DFT results

With optB88-vdW, we obtain for Au$_{3}$Ti$_{2}$ (Cmcm) a magnetization M of 0.3 μ_B/atom.
With HISS, we obtain for MnVSe3 (P21/m) a magnetization M of 0.0 μ_B/atom.
Calculations on weberite-type NbGd$_{3}$O$_{7}$ (C222$_{1}$) (at 5 GPa) with r²SCAN yield a magnetization M of 1.9 μ_B/atom.
With mBEEF, we obtain for Ni$_{5}$Mn (P$\bar{6}$2m) (-2.25% biaxial strain in the (0001) plane, other dimensions held) a magnetization M of 1.1 μ_B/atom.
With PBEsol, we obtain for Mn$_{3}$Mg$_{4}$S$_{6}$Se (R3m) (on the lattice of Mg4Hg3S6Se) a magnetization M of 1.1 μ_B/atom.
With PBEsol, we obtain for Ru2RhCo4Ni (P4/mmm) a magnetization M of 0.4 μ_B/atom.
With r²SCAN, we obtain for AlCo$_{5}$ (P$\bar{6}$2m) (at 2 GPa) a magnetization M of 1.4 μ_B/atom.
Calculations on MnTl$_{2}$F$_{4}$ (I4/mmm) (on the lattice of Cs2MnF4) with r2SCAN0 yield a magnetization M of 0.7 μ_B/atom.
Calculations on AlFe$_{3}$Mg$_{2}$ (R$\bar{3}$m) with BLYP yield a magnetization M of 1.0 μ_B/atom.
Calculations on CoRu$_{7}$Ta$_{2}$ (P3m1) with PBEsol yield a magnetization M of 0.1 μ_B/atom.
Calculations on Hg$_{8}$AuAg$_{3}$Ti$_{4}$ (I4/mmm) with PBEsol yield a magnetization M of 0.4 μ_B/atom.
With WC, we obtain for CrBaS$_{2}$ (P4/nmm) (+3% biaxial strain in the (001) plane, other dimensions held) a magnetization M of 1.0 μ_B/atom.
With HSE06, we obtain for Mn$_{2}$GeCl$_{6}$ (C2/m) (spins up-up-down-down) a magnetization M of 0.0 μ_B/atom.
With r2SCAN+rVV10, we obtain for RuCoIrTi (F$\bar{4}$3m) a magnetization M of 1.0 μ_B/atom.
Calculations on Cu$_{2}$AgCo$_{2}$ (I4mm) with SCAN+rVV10 yield a magnetization M of 0.7 μ_B/atom.
Calculations on MnZn$_{4}$Se$_{4}$Te (I$\bar{4}$) with PBEsol+SOC yield a magnetization M of 0.5 μ_B/atom.
Calculations on Ag$_{12}$Ni$_{3}$CuNb$_{8}$ (R$\bar{3}$m) with PBEsol yield a magnetization M of 0.3 μ_B/atom.
With r²SCAN, we obtain for Fe$_{4}$Au$_{2}$Pd (Cmmm) a magnetization M of 1.7 μ_B/atom.
With r²SCAN, we obtain for EuPd2Si2 (P4/nmm) a magnetization M of 1.4 μ_B/atom.
With r2SCAN+rVV10, we obtain for RhNiCs$_{2}$S$_{4}$ (P2/c) (-3% uniaxial strain along [010], other dimensions held) a magnetization M of 0.1 μ_B/atom.
With PBEsol, we obtain for Mn$_{5}$Te$_{4}$ (I4/m) a magnetization M of 1.0 μ_B/atom.
Calculations on Mg4NiSTe4 (I-4) with PBEsol yield a magnetization M of 0.2 μ_B/atom.
With PBEsol, we obtain for MnB$_{4}$ (Pnnm) (+1.5% uniaxial strain along [001], other dimensions held) a magnetization M of 0.1 μ_B/atom.
Calculations on Mn$_{5}$MgTe$_{6}$ (P3m1) with MN15 yield a magnetization M of 2.1 μ_B/atom.